First-principles data

Within HISS, Al$_4$Ca$_2$Se$_3$S$_5$ (P1) (remark: doubtful: it includes the strain energy of another functional's geometry) is found to have a formation energy referenced to the Cccm phases of CaAl$_2$Se$_4$ and CaAl$_2$S$_4$ of 9.331 meV atom⁻¹.